At the PET-MAD-S 1.6 (machine-learned potential) level, Cl5Cs4I7Pb4 (Pm, no. 6) shows a formation enthalpy of -1.52 eV/atom.

According to MACE-MPA-0+D3(BJ) (machine-learned potential), GdNbO4 (P2/c, no. 13) has a cell volume per atom of 12.7 A^3/atom.

At the GAM level, Ni5Sn3 (Cmmm, no. 65) shows a density of states within about 0.4 eV of the Fermi energy of 0.550 states/eV per atom.

At the PET-OMat-S (machine-learned potential) level, substitutional Nb on the Ta site (NbTa) in O5Ta2 (Cmmm, no. 65) (substitution level 1/8) shows a substitution energy E_sub of 1.18 eV.

At the DFT (LDA) level, Si substituting for As (site 2 of 2) in In7As4Sb3 (R3) (1 in 8) (remark: doubtful: it includes the strain energy of another functional's geometry) shows a substitution energy E_sub of 1.35 eV.

At the DFT-PBEsol level, UCuSb2 (P4/nmm) shows a cell volume per atom of 21.4 A^3/atom.

At the DFT-HSE06 level, a (0001)-oriented slab of Ni2Sn3 (approx. thickness 11 Å, Co instead of the outermost Ni) shows a calculated electronic band gap of 0.00 eV.

At the r2SCAN+SOC level, the (010) face of MoW (Amm2, no. 38) (film 8.9 angstroms in thickness) (remark: doubtful) shows a density of states within about 0.2 eV of the Fermi energy of 0.803 states/eV per atom.

According to BLYP, the (10-11) face of hcp Ag (film 10.9 angstroms in thickness) has a calculated electronic band gap of 0.00 eV. Experiment gives bulk Ag (phase not stated) a band gap of 0 eV (a metal, no gap).

At the optPBE-vdW level, a neutral Ir vacancy defect (VIr) (4-fold site) in Ga2Ir2La (P4/nmm, no. 129) (30-atom simulation cell) shows a density of states within about 0.4 eV of the Fermi energy of 0.585 states/eV per atom.

According to DFT-HSE06, the (010) face of GeLa6S2Te3 (C2/m, no. 12) (film 12.9 angstroms in thickness) has a density of states within about 0.2 eV of the Fermi energy of 0.446 states/eV per atom.

At the DFT-r2SCAN level, a (100)-oriented slab of BFeIr (thickness: approx. 8 Å, indexing: ordered cell) shows a net magnetic moment μ of 0.98 μB per atom.

At the SCAN level, NbTa2Te4 (Pm, no. 6) (remark: doubtful: it includes the strain energy of another functional's geometry) shows a formation enthalpy of -0.35 eV/atom.

According to r2SCAN+SOC, the (100) face of RuV7 (I4/mmm, no. 139) (film 6.3 angstroms in thickness) has a vacuum work function of 4.83 eV.

According to PET-MAD-S 1.6+D3(BJ) (machine-learned potential), the (010) surface of RbHS (P21/m) (15.1 Å film) has a specific surface energy of 0.33 J/m^2.

At the PET-MAD-S 1.6 (machine-learned potential) level, Ga4PtY (Cmcm, no. 63) shows a bulk modulus B of 91 GPa.

According to DFT-r2SCAN, substitutional Si on the Sb site (SiSb) (3-fold site) in orthorhombic S3Sb2 (substitution level 1/16) (remark: doubtful: it includes the strain energy of another functional's geometry) has a substitution energy E_sub of 0.43 eV.

According to DFT-HSE06, the (110) surface of Y2Pt2In3 (C2/m) (11.9 Å film) has a density of states within about 0.2 eV of the Fermi energy of 0.525 states/eV per atom.

According to DD-RSH-CAM, a neutral I vacancy defect (VI) (6-fold site) in Ba4BiI5 (Immm, no. 71) (30-atom simulation cell) has a calculated electronic gap between occupied and empty levels of 1.174 eV, a net magnetic moment of the simulation cell (spin only) of 1 μ_B and a largest local magnetic moment (spin contribution) of 0.068 μ_B.

According to r2SCAN+D3(BJ)-ATM, substitutional Cd on the Al site (CdAl) in AlLuO3 (Imma, no. 74) (substitution level 1/8) has a substitution energy E_sub of 8.90 eV.

According to DFT-r2SCAN, the (110) face of AsBiIn2 (I-42d, no. 122) (film 4.6 angstroms in thickness) has a specific surface energy of 0.34 J/m^2.

At the rVV10 level, Br2CdI2Pb (C2/m, no. 12) shows a lowest zone-center optical phonon frequency (negative if imaginary) of 29.64 cm^-1.

According to HISS, Mo substituting for Ti in L12 TiAl3 (Pm-3m) (1 in 8) has a density of states within about 0.4 eV of the Fermi energy of 0.438 states/eV per atom.

According to DFT-HSE06, a neutral Sn vacancy defect (VSn) (site 5 of 6) in GeSi7Sn6 (Imm2, no. 44) (28-atom simulation cell) has a calculated electronic gap between occupied and empty levels of 0.000 eV.